{"formula": "YAgO2", "sg": "Pnma", "xc": "r²SCAN", "mean Ag Bader volume [Å³]": 18.6, "mean Y Bader volume [Å³]": 12.6, "mean O Bader volume [Å³]": 13.8}
{"formula": "NaSrZn2F8", "sg": "I-4", "xc": "r²SCAN", "mean Na Bader volume [Å³]": 8.2, "mean Sr Bader volume [Å³]": 15.7, "mean Zn Bader volume [Å³]": 9.5, "mean F Bader volume [Å³]": 15.0}
{"formula": "RbCuC2", "sg": "P4/mmm", "xc": "r²SCAN", "mean Rb Bader volume [Å³]": 30.4, "mean Cu Bader volume [Å³]": 29.3, "mean C Bader volume [Å³]": 18.8}
{"formula": "RaGd2Si3O10", "sg": "P21/m, No. 11", "xc": "r²SCAN", "mean Ra Bader volume [Å³]": 28.4, "mean Gd Bader volume [Å³]": 14.9, "mean Si Bader volume [Å³]": 2.8, "mean O Bader volume [Å³]": 15.9}
{"formula": "CsRbHfCl6", "sg": "P-31c", "xc": "r2SCAN+rVV10", "mean Cs Bader volume [Å³]": 38.5, "mean Rb Bader volume [Å³]": 29.2, "mean Hf Bader volume [Å³]": 11.4, "mean Cl Bader volume [Å³]": 34.8}
{"formula": "RbNiH3", "sg": "P63/mmc, No. 194", "xc": "r²SCAN", "mean Rb Bader volume [Å³]": 28.5, "mean Ni Bader volume [Å³]": 12.8, "mean H Bader volume [Å³]": 9.3}
{"formula": "AgAu5", "sg": "P4/mmm, No. 123", "xc": "r²SCAN", "mean Ag Bader volume [Å³]": 15.7, "mean Au Bader volume [Å³]": 17.8}
{"formula": "Ru3P2", "sg": "P-3m1, No. 164", "xc": "r²SCAN", "mean Ru Bader volume [Å³]": 14.6, "mean P Bader volume [Å³]": 12.5}